First-principles data

[HISS] interstitially incorporated O2 molecule in amorphous indium-zinc oxide (In:Zn molar ratio of 1:5), at a site beside a void where it rests at charge -1 as a superoxide ion, with O bonded to Zn at 2.11 Å, Zn at 2.12 Å, and O bonded to Zn at 2.22 Å, Fermi level at the conduction band minimum, against O2 gas (remark: a learned potential made the glass; not checked against measurements, and a related check on crystals missed; without dispersion; one site in one model): E_form, charge state -1 = 0.70 eV, E_form, charge state -2 = 0.06 eV
[r2SCAN+rVV10] a free-standing (010) film of 6 cation layers cut from polar orthorhombic (Pca21) HfO2, polar axis c, with 1 × (O replaced by NH) on each face per 26 Å² cell (remark: the same calculation in HSE06 missed its lab check; sensitive to the arrangement of H; the k-mesh can miss a band edge): bulk-referenced ionization potential (average of the two surfaces) = 7.01 eV
[ωB97M-V/C-PCM//B3LYP-D4] ethylenediamine-promoted aqueous Si-C bond breaking by H2O in the SiF3-CH3 cluster model of low-k carbon-doped oxide, 3 additional explicit H₂O, etchant at 1 mol L⁻¹, associative reaction path (remark: this method missed its lab check; in ωB97M-V/SMD it lies below a neighboring minimum, so is no barrier from that side): ΔG at 25 °C from the separated reactants to the first transition state (Si–O bond formation with hydrogen transfer) = 30.5 kJ/mol
[r2SCAN+rVV10] amorphous SiO2 with 4.1 OH/nm², reaction O-[C3H9Si]* + MoO2Br2 → O-MoOBr2(O[C3H9Si])* at a full inhibitor layer of (dimethylamino)trimethylsilane (bound by SiMe3(NMe2) + H* → SiC3H9* + C2H7N; 2.8 per nm²), 1.45 nm² surface unit cell (remark: not checked against measurements; one patch of a glass that a learned potential made; the slab has a lower form): E_TS relative to the separated reactants = 1.12 eV, activation barrier from the adsorbed state = 1.59 eV, ΔE_r for forming the adsorbed products from the non-interacting reactants = -0.31 eV
[ωB97M-V//ωB97X-D3(BJ)] gas-phase dissociation HfCpCl3 → HfCl3 + Cp (remark: not checked against measurements): 0 K bond dissociation energy = 4.55 eV
[r2SCAN-D4/SMD//B3LYP-D4] the aqueous cleavage of the Si-O bond of Si(CH3)(OH)2-OH (a cluster model of a low-k organosilicate) by HF with H3O⁺, 3 further explicit waters, etchant at 1 mol/L, its parts already together, an alternative to the lowest path found, associative path (remark: this method missed its lab check): effective activation Gibbs energy at 25 °C (maximum rise above the lowest preceding minimum, reactants included) = 61.9 kJ/mol
[DFT-r2SCAN] amorphous-phase InGaZnO4, O atom (bonded to 2 In, 1 Ga and 1 Zn; 2.79 Å from the defect) at an O vacancy holding one H (charge +1; as H on metal; the missing O was bonded to 2 Ga and 1 Zn; nearest metals Ga at 1.8 Å, Zn at 2.0 Å, Ga at 2.8 Å, Zn at 3.2 Å and In at 3.3 Å) (remark: not checked against measurements; a learned potential made the glass; without the cell's charged background, about 0.2 eV higher per unit of positive charge; with the core hole its sign may differ): initial-state ΔBE(O 1s) vs. the O mean in the defect-free film = 0.34 eV, initial-state oxygen 1s core-electron binding energy minus that of the same atom without the defect = 0.17 eV
[r2SCAN+rVV10] short-circuited Pt(111)/ZrO2(111)/Pt(111) capacitor with the film in the ferroelectric Pca2_1 phase, single-domain film of 6 cation layers, sharp interfaces, fcc Pt electrodes strained to the film lattice, P relative to cubic fluorite (remark: the same calculation in HSE06 missed its lab check): electron Schottky barrier height with polarization pointing away from the interface = 2.27 eV, E_C − E_F at the interface that the polarisation points towards = 2.18 eV, E_F − E_V at the interface that the polarisation points away from = 2.11 eV, p-type Schottky barrier with polarisation pointing towards the interface = 2.20 eV
[r2SCAN+rVV10] tetragonal (P42/nmc) HfO2 with Cd on 6.25% of the cation sites and compensating vacancies on 3.12% of the O sites, stress-free, one quasi-random Hf30Cd2O62 cell (remark: not checked against measurements; the tetragonal cell is distorted, and is tetragonal only on average): shortest pseudocubic lattice parameter = 5.087 angstrom, intermediate edge length of the pseudocubic cell = 5.088 angstrom, long-axis lattice parameter of the pseudocubic cell = 5.129 angstrom
[ωB97M-V without VV10//ωB97X-D3(BJ)] gaseous TaF2Cl2, name: dichlorodifluorotantalum (remark: not checked against measurements): rotationally averaged electronic polarisability in the static limit = 10.3 Å³
[ωB97M-V//ωB97X-D3(BJ)] gaseous (CH3)2CC(OH)CHC(O)C(CH3)3 (remark: not checked against measurements): EA (adiabatic) = 1.87 eV
[HSE06+rVV10 on r2SCAN+rVV10 geometries] single In atom on free-standing pristine h-BN monolayer, adsorption geometry, 72-atom sheet under periodic boundary conditions: top filled electronic level, measured from the vacuum level on the side where the atom sits = -3.11 eV, lowest unoccupied molecular orbital (LUMO) energy with respect to the vacuum on the atom's side of the sheet = -2.21 eV
[r2SCAN with spin–orbit coupling + Boltzmann transport with a constant mean free path] CuZrGeAs (P4/nmm, No. 129), r²SCAN geometry (remark: not checked against measurements): relative resistivity change in a transverse magnetic field (orbital effect, averaged over three axes, B times mean free path of 100 T nm) = 4.4 %, relative resistivity change in a transverse magnetic field (orbital effect, averaged over three axes, B times mean free path of 1000 T nm) = 130 %, orbital LMR at B × MFP = 100 T nm (mean of three axes) = 2.4 %, orbital LMR at B × MFP = 1000 T nm (mean of three axes) = 68 %
[RPBE] Al at the Σ17 (410)[001] symmetric tilt grain boundary in fcc Cu, with 1.26 solute atoms per square nanometre (remark: the same calculation in r2SCAN missed its lab check): solute segregation energy from its most stable site in bulk Cu to the most favourable segregation site (negative for exothermic segregation) = -0.06 eV
[HSE06+D3(BJ)] an O dangling bond (backed by two Hf) near the interface of amorphous HfO2 on monolayer MoS2, 1.2 Å into the amorphous HfO2 from interface 1 (remark: one site in one model; shallow levels aren't counted): energetically favoured charge state with the Fermi level at the valence-band maximum of single-layer MoS2 = 1 e, most stable charge state for E_F at the CBM of single-layer MoS2 = -1 e
[r2SCAN+rVV10 on r2SCAN geometries] uncovered W(100) substrate, one impact of a neutral 15 eV He atom, incident along the normal, on a line that passes 1.18 Å from W at the top and 1.37 Å from W 1.5 Å below the top, slab at 0 K (remark: not checked against measurements; one trajectory, not a mean): lasting energy change (of the relaxed slab holding the He and whatever left it, at rest, over the untouched slab and the free projectile) = 5.56 eV